* InGeBiS [P3m1]: rev-vdW-DF2 Voigt–Reuss–Hill shear modulus 16.60 GPa, Hill-averaged Young's modulus 42.22 GPa, elastic stiffness constant C11 73.05 GPa, elastic stiffness constant C12 21.30 GPa, elastic stiffness constant C13 20.32 GPa
* Ba₄O₃F [Pm3̄m]: SevenNet-0 (machine-learned potential) Voigt–Reuss–Hill shear modulus 26.13 GPa, Hill-averaged Young's modulus 67.97 GPa, elastic stiffness constant C11 92.32 GPa, elastic stiffness constant C12 39.10 GPa, elastic stiffness constant C44 25.81 GPa, polycrystalline Poisson's ratio ν (Hill average) 0.301
* HfVGe₂ [Imm2]: PET-OMat-S (machine-learned potential) Voigt–Reuss–Hill shear modulus 33.58 GPa, Hill-averaged Young's modulus 91.71 GPa, polycrystalline Poisson's ratio ν (Hill average) 0.365, longitudinal wave velocity of the polycrystalline aggregate 4.301 km/s, v_t (polycrystal) 1.981 km/s, θ_D from the mean sound velocity 252.7 K
* Rb₂AsOF₅ [I4mm]: vdW-DF2 Voigt–Reuss–Hill shear modulus 7.66 GPa, Hill-averaged Young's modulus 20.50 GPa, elastic stiffness constant C11 32.60 GPa, elastic stiffness constant C12 15.07 GPa, elastic stiffness constant C13 16.67 GPa
* Na₂AgAuTe₂ [P6̄m2]: MACE-MPA-0 (machine-learned potential) Voigt–Reuss–Hill shear modulus 9.11 GPa, Hill-averaged Young's modulus 24.80 GPa, elastic stiffness constant C11 80.80 GPa, elastic stiffness constant C12 54.86 GPa, elastic stiffness constant C13 13.05 GPa, elastic stiffness constant C33 22.43 GPa
* Si3Ge2Sn [P3m1]: PET-OMat-S (machine-learned potential) Voigt–Reuss–Hill shear modulus 40.46 GPa, Hill-averaged Young's modulus 100.2 GPa, elastic stiffness constant C11 119.6 GPa, elastic stiffness constant C12 34.86 GPa, elastic stiffness constant C13 31.58 GPa, elastic stiffness constant C33 138.0 GPa
* WRuSi₂ [P6̄m2]: PET-OMAD-S (machine-learned potential) Voigt–Reuss–Hill shear modulus 92.63 GPa, Hill-averaged Young's modulus 244.0 GPa, elastic stiffness constant C11 266.4 GPa, elastic stiffness constant C12 165.6 GPa, elastic stiffness constant C13 199.3 GPa, elastic stiffness constant C33 402.7 GPa
* Hf₂Ti₃Rh [R3̄m]: SevenNet-l3i5 (machine-learned potential) Voigt–Reuss–Hill shear modulus 31.74 GPa, Hill-averaged Young's modulus 87.96 GPa, elastic stiffness constant C11 168.6 GPa, elastic stiffness constant C12 97.49 GPa, elastic stiffness constant C13 107.5 GPa, elastic stiffness constant C33 197.2 GPa
* NaCaAsO₄ [I4̄]: SevenNet-l3i5 (machine-learned potential) Voigt–Reuss–Hill shear modulus 13.84 GPa, Hill-averaged Young's modulus 36.65 GPa, elastic stiffness constant C11 44.40 GPa, elastic stiffness constant C12 26.60 GPa, elastic stiffness constant C13 27.64 GPa, elastic stiffness constant C33 65.97 GPa
* Ag2ZnTiS3Te [Cm]: PBEsol Voigt–Reuss–Hill shear modulus 13.29 GPa, Hill-averaged Young's modulus 37.04 GPa, polycrystalline Poisson's ratio ν (Hill average) 0.394, longitudinal wave velocity of the polycrystalline aggregate 3.875 km/s, v_t (polycrystal) 1.621 km/s
* B₇N₂P₄As [R3m]: PET-OMat-S (machine-learned potential) Voigt–Reuss–Hill shear modulus 119.1 GPa, Hill-averaged Young's modulus 289.6 GPa, elastic stiffness constant C11 295.4 GPa, elastic stiffness constant C12 126.5 GPa, elastic stiffness constant C13 57.15 GPa, elastic stiffness constant C33 464.3 GPa
* TiMo2 [Cmcm]: SevenNet-0 (machine-learned potential) Voigt–Reuss–Hill shear modulus 35.11 GPa, Hill-averaged Young's modulus 99.43 GPa, polycrystalline Poisson's ratio ν (Hill average) 0.416, longitudinal wave velocity of the polycrystalline aggregate 5.405 km/s, v_t (polycrystal) 2.050 km/s, θ_D from the mean sound velocity 275.4 K